harmonic transition-state theory on r2SCAN+rVV10//rev-vdW-DF2 run on reaction NiCp2* → Ni(Cp)* + (Cp)* on Ni/Si-terminated NiSi(111) precovered with 2.6 N(CH3)2 per nm², simulation cell of 1.54 nm² in the surface plane (remark: the same calculation in rev-vdW-DF2 missed its lab check on clean surfaces' barriers; any barrier to entering the layer is left out; only an estimate, as no saddle converged; may be too fast, as any rise to the separated fragments isn't counted) finished: log10 of the reactive sticking probability at 300 °C, assuming no blocking by the layer = -7.9
B3LYP-D4/C-PCM run on third stable intermediate on the aqueous HF pathway for Si-N bond breaking in SiF3-N(CH3)SiH3 as a cluster model of SiCN, 3 further explicit waters, etchant at 1 mol/L, associative path; at this point: adduct finished: Si(central)–N(leaving) bond length = 1.974 Å, internuclear separation R(Si–O) of the new bond = 1.877 Å, ∠(new ligand–central atom–leaving group) = 85 °
r2SCAN run on amorphous In-Ga-Zn oxide (In:Ga:Zn = 3:1:1), O atom (bonded to 2 In and 2 Ga; 3.90 Å from the defect) at an O vacancy holding one H (charge +1; as H on metal; the missing O was bonded to 3 In; nearest metals In at 2.0 Å, In at 2.1 Å, In at 2.3 Å, Zn at 2.8 Å and Ga at 3.3 Å) (remark: such values missed their lab check; a learned potential made the glass; includes a lasting rearrangement of the glass) finished: ¹⁷O quadrupole coupling C_Q (eQV_zz/h) = -3.56 MHz, EFG asymmetry parameter η = 0.33
HSE06 ΔSCF on r2SCAN+rVV10 geometries run on bare β-Ga2O3(010), surface O atom (bonded to 2 Ga, and to Si of the adsorbate; 0.9 Å above the adsorbate-free surface's top heavy atom) beside reacted SiHMe3 (split into C3H9Si (on O) and H (on Ga)), coverage 0.73 per nm² (remark: its lab check passed, but had no case like this; the surface is metastable, as it has a lower form; other products may be lower) finished: BE(O 1s) relative to E_vac of the surface prior to adsorption (single-line experimental calibration) = 537.36 eV, oxygen 1s core-electron binding energy shift (ΔCEBE) from the same level in the substrate = 1.07 eV
r2SCAN run on amorphous HfO2 with one added Pd atom, in the +1 charge state, mean over the most stable site of each cell (remark: this method missed its lab check; a learned potential made the glass) finished: distance from Pd to its nearest neighbor = 2.17 Å
binary-encounter-Bethe (BEB) theory on Hartree-Fock orbitals with an ωB97M-V threshold run on gaseous SiF2(NH3), name: amminedifluorosilicon (remark: this method missed its lab check) finished: total electron ionization (EI) cross-section maximum = 7.55 Å²
B3LYP-D4/C-PCM run on fourth transition state in the aqueous cleavage of the Si-Si bond of SiF3-SiF3 (a cluster model of silicon) by F⁻, 3 further explicit waters, etchant at 1 mol/L, associative path; at this point: H transfer finished: Si–Si distance to the leaving group = 6.044 Å, imaginary-mode frequency νi (magnitude) = 451 cm-1
rev-vdW-DF2 run on bare hexagonal La2O3(0001), ordered monolayer of C6H6O (R-OH → RO* + H*, R = phenyl, H* on a surface anion), 3.74 molecules per nm², 2 per cell (remark: this kind of calculation missed its lab check; such tilts were far too large; includes a rearrangement of the surface) finished: average chain tilt angle with respect to the surface normal = 30.5 °
ωB97X-D3(BJ) run on gas-phase reaction (C5H5)Rh(CH2CHCHCH2) + HBr → Rh(CH2CHCHCH2)Br + cyclopentadiene finished: entropy of activation at 298 K and 1 bar (singlet pathway, from separated reactants) = -150.7 J/(mol K), ZPVE term in the enthalpy barrier for the singlet channel with respect to infinitely separated reactants = 5.6 kJ/mol
r2SCAN+rVV10//rev-vdW-DF2 run on SiH2I2* → SiHI2* + H* over Si-terminated CoSi2(111) in the presence of 3.6 CO per nm², simulation cell of 1.12 nm² in the surface plane (remark: the same calculation in rev-vdW-DF2 missed its lab check on clean surfaces' barriers) finished: activation barrier relative to the adsorbed reactant = 0.64 eV, activation energy of the reverse reaction from the separately adsorbed products = 1.44 eV, transition-state level on the energy profile, with the gas-phase reactant as zero = 0.07 eV
DD-PBE0 on HSE06 geometries run on monoclinic HfO2 [No. 14], yttrium–silicon defect pair (YHf–SiHf), charge 0, spin 1/2, about C1 symmetry, nucleus: O with 3 Hf at 2.12 to 2.16 Å and 1 O at 2.13 Å, with the most spin (remark: a lower, rearranged state exists) finished: isotropic hyperfine parameter a for ¹⁷O = -72.6 MHz, axial component of the ¹⁷O hyperfine tensor, (A∥ − A_iso)/2 = -81.5 MHz, ¹⁷O quadrupole coupling constant = -7.02 MHz, N↑ − N↓ in the atom's Voronoi cell = 0.496 electrons
PBEsol ΔSCF on r2SCAN+rVV10 geometries run on α-cristobalite SiO2 (101) with silanol number αOH = 4.9 nm⁻² (single silanols), C atom (in C6H18HfN3; bonded to 3 H and N; one of 2 alike) of the adsorbed product of the step O-Hf(NEtMe)3* + NH3 → O-Hf(NH2)(NEtMe)2* + HNEtMe (earlier: Hf(NEtMe)4 binds at O-H and loses NEtMe as HNEtMe), areal coverage of 0.61 per square nanometer (remark: not checked against measurements; the product may have lower forms) finished: core-level shift of C 1s, referenced to C bonded to 3 H and N in isolated Hf(NEtMe)4, mean of 4 such atoms = -0.03 eV
PBEsol ΔSCF on r2SCAN+rVV10 geometries run on bare θ-TaN(0001), ending in Ta, surface Ta atom (bonded to 3 N, and to Cl and Hf of the adsorbate; 0.1 Å above the adsorbate-free surface's top heavy atom) beside reacted HfCl4 (split into Cl2Hf (on Ta) and 2 × Cl (on Ta)), areal coverage of 1.12 per square nanometer (remark: its lab check passed, but had no case like this; the surface is metastable, as it has a lower form; its calibration, in a metal, may not carry over; other products may be lower) finished: Ta 4f7/2 core-level binding energy (CLBE, Fermi-level reference, aligned to one measured peak) = 22.84 eV
rev-vdW-DF2//r2SCAN+rVV10 run on clean (110)-oriented GaAs surface, reaction PH2C(CH3)3(g) → PHC(CH3)3* + H* (dissociative adsorption; PHC(CH3)3 goes to the As atom and H to the Ga atom) at two top atoms that face each other across a trough (bare Ga and bare As), 1.35 nm² slab cell (remark: not checked against measurements) finished: binding energy before reaction (negative if bound) = -1.01 eV, E_rxn (product vs. separated reactants) = -0.14 eV
ωB97X-D3(BJ) run on gaseous NbCl4F finished: permanent dipole moment = 0.11 D
rev-vdW-DF2 run on the reaction SiH2I2* → SiH2I* + I* on Si-terminated NiSi2(111) precovered with 7.8 Cl per nm², 1.15 nm² cell (remark: this method missed its lab check on clean surfaces' barriers; the barrier may be too high, as the path starts above the reactants' lowest state; the surface itself rearranges; the layer rearranges into a higher form than its reference, and a lower one may exist) finished: activation barrier relative to the adsorbed reactant = 2.74 eV, transition-state level on the energy profile, with the gas-phase reactant as zero = 2.41 eV, difference in gas-referenced transition-state energy between the covered and clean surfaces (covered − clean) = 2.72 eV
HSE06 run on rutile GeO2 [No. 136], cobalt on the germanium site (CoGe), charge 0, spin 1/2, about D2h symmetry, nucleus: O with 3 Ge at 1.87 to 1.94 Å, 4.3 Å from the atom with the most spin, mean of 2 alike finished: isotropic hyperfine parameter a for ¹⁷O = 0.46 MHz, axial component of the ¹⁷O hyperfine tensor, (A∥ − A_iso)/2 = 0.76 MHz, ¹⁷O quadrupole coupling constant = 8.26 MHz, EFG asymmetry parameter η = 0.14, N↑ − N↓ in the atom's Voronoi cell = -0.004 electrons, p contribution to the site's PAW-sphere spin magnetisation = -0.004 electrons
PBEsol on HSE06 geometries run on HfSiO4 [I41/amd], La on Hf's site next to Ti on Hf's site, charge +1, spin 1, about C1 symmetry, nucleus: La with 8 O at 2.31 to 2.46 Å, part of the defect, 4.83 Å from the atom with the most spin finished: N↑ − N↓ in the atom's Voronoi cell = 0.014 electrons
r2SCAN+rVV10 run on clean Y2O3(111), bixbyite (D5_3) structure, ligand transfer O* + BBr3 → O-BBr2* + Br*, which hands Br to a top Y atom (originally bonded to 5 O), lateral cell area of 1.94 nm² (remark: not checked against measurements; the ligand ends on another atom) finished: reaction energy ΔE = E(product) − E(separated reactants), most favorable site found = -4.46 eV
ωB97M-V//ωB97X-D3(BJ) run on exchange reaction SiBr3CH3(g) + Al(CH3)3(g) → SiBr2(CH3)2(g) + Al(CH3)2Br(g) finished: transmission coefficient κ (Eckart tunneling, highest TS, 100 °C) = 1, transmission coefficient κ (Eckart tunneling, highest TS, 200 °C) = 1, transmission coefficient κ (Eckart tunneling, highest TS, 300 °C) = 1, transmission coefficient κ (Eckart tunneling, highest TS, 400 °C) = 1
rev-vdW-DF2 run on H2* dissociation to 2 H* on Si-terminated tetragonal WSi2(112) in the presence of preadsorbed hydrogen (9.6 atoms/nm²), simulation cell of 1.24 nm² in the surface plane finished: stretched H–H distance of the dissociating bond in the transition state = 0.97 Å, rigid-slab imaginary frequency at the first-order saddle point, given as a positive number = 733 cm-1, net charge on the adsorbate at the saddle point (Bader partitioning) = -0.40 e, zero-point energy contribution to the forward activation barrier = 0.01 eV
harmonic transition-state theory on rev-vdW-DF2 run on elementary step AlHI* → AlH* + I* at the Al/Ir-terminated (110) surface of IrAl (remark: this method missed its lab check on barriers; a bond is so stretched that an adsorbate may be little more than its pieces) finished: log10(k1/s⁻¹), forward step, T = 200 °C = 5.0, log10(k1/s⁻¹), forward step, T = 300 °C = 6.3, log10(k1/s⁻¹), forward step, T = 400 °C = 7.2
RPBE run on CdSe [No. 186], wurtzite-type, sheared along [-12-10] on (10-10) with the remaining stresses relaxed to zero finished: τ_true(γ = 1.4%) = 0.20 GPa, τ_true(γ = 3.5%) = 0.49 GPa, τ_true(γ = 7%) = 0.95 GPa, τ_true(γ = 10.5%) = 1.38 GPa, τ_true(γ = 14%) = 1.74 GPa, τ_true(γ = 17.5%) = 2.04 GPa
RPBE run on diffusion of the interstitial O along the coincidence interface of tetragonal MoSi2(110) with N-terminated wurtzite AlN(000-1), commensurate 4:9 interface supercell, rotated 0.1°, AlN strained -2.8%/-3.1% (remark: the same calculation in r2SCAN missed its lab check; an idealized interface) finished: diffusion barrier along [-111] = 1.22 eV, in-plane diffusion barrier normal to [-111] = 1.22 eV, excess migration barrier over bulk for the easiest direction = 0.40 eV, migration barrier in the easiest direction minus the bulk's, plus the segregation energy = -3.74 eV